We ran DFT-r2SCAN on xenotime-type lutetium phosphate and found that its median energy of the optical transitions is 12.20 eV.